DFT results

Calculations on the (001) facet of orthorhombic SrMg4Ag intermetallic (Pmma, no. 51) with DFT-r2SCAN (remark: on (001), next to Mg and Sr) yield a DFT-r2SCAN energy of side-by-side H2 dissociation products of -1.46 eV. Calculations on orthorhombic gadolinium gallium oxide Gd3GaO(100) (Pnma, no. 62) with DFT-r2SCAN (remark: on (100), next to Gd) yield a DFT-r2SCAN energy of side-by-side H2 dissociation products of -0.81 eV. With DFT-r2SCAN, we obtain for hexagonal zirconium lead telluride Zr5Pb3Te(11-22) (P6_3/mcm, no. 193) (remark: on (11−22), next to Zr) a DFT-r2SCAN energy of side-by-side H2 dissociation products of -1.74 eV. With DFT-r2SCAN, we obtain for monoclinic Cd1 Cu2 S1 Sn1 Te3(010) (Cm, no. 8) (remark: on (010), next to Cd, Cu and Te) a DFT-r2SCAN energy of side-by-side H2 dissociation products of 0.60 eV. With DFT-r2SCAN, we obtain for orthorhombic cobalt thorium telluride CoTh3Te2(010) (Cmcm, no. 63) (remark: on the Th side of (010), next to Co) a DFT-r2SCAN energy of side-by-side H2 dissociation products of -1.66 eV. Calculations on the (210) surface of CaCu9Si2 (I41/amd) with DFT-r2SCAN (remark: on (210), next to Ca and Cu) yield a DFT-r2SCAN energy of side-by-side H2 dissociation products of -0.87 eV. With DFT-r2SCAN, we obtain for orthorhombic lanthanum nickel germanide LaNi3Ge2(101) (Imma, no. 74) (remark: on (101), next to La and Ni) a DFT-r2SCAN energy of side-by-side H2 dissociation products of -1.19 eV. With DFT-r2SCAN, we obtain for AlB2-type ZrB2(0001) (P6/mmm, no. 191) (remark: on the Zr side of (0001), next to Zr) a DFT-r2SCAN energy of side-by-side H2 dissociation products of -2.44 eV. Calculations on the (130) surface of Ti3InO (Cmcm) with DFT-r2SCAN (remark: on (130), next to In and Ti) yield a DFT-r2SCAN energy of side-by-side H2 dissociation products of -1.26 eV. With DFT-r2SCAN, we obtain for tetragonal strontium copper oxide Sr5Cu2O8(101) (I4/mmm, no. 139) (remark: on (101), next to O and Sr) a DFT-r2SCAN energy of side-by-side H2 dissociation products of -0.29 eV. Calculations on the (001) surface of Ca8In3 (P-1) with DFT-r2SCAN (remark: on the first side of (001), next to Ca and In) yield a DFT-r2SCAN energy of side-by-side H2 dissociation products of -0.62 eV. Calculations on rhombohedral lutetium magnesium chromium sulfide LuMg2Cr3S8(01-12) (R-3m, no. 166) with DFT-r2SCAN (remark: on (01−12), next to Cr and S) yield a DFT-r2SCAN energy of side-by-side H2 dissociation products of 0.59 eV. Calculations on the (10-10) facet of hexagonal Sm3Hg5In intermetallic (P6_3/mcm, no. 193) with DFT-r2SCAN (remark: on (10−10), next to Hg and Sm) yield a DFT-r2SCAN energy of side-by-side H2 dissociation products of -0.23 eV. With DFT-r2SCAN, we obtain for tetragonal indium bismuth arsenide In2BiAs(102) (I-42d, no. 122) (remark: on (102), next to As and In) a DFT-r2SCAN energy of side-by-side H2 dissociation products of 0.16 eV. With DFT-r2SCAN, we obtain for monoclinic Ag2 Ge1 Hg1 S3 Se1(010) (Cm, no. 8) (remark: on (010), next to Ag, Hg and S) a DFT-r2SCAN energy of side-by-side H2 dissociation products of 0.10 eV. With DFT-r2SCAN, we obtain for the (11-21) surface of YMgAl (P-62m) (remark: on the MgAl side of (11−21), next to Al, Mg and Y) a DFT-r2SCAN energy of side-by-side H2 dissociation products of -1.48 eV.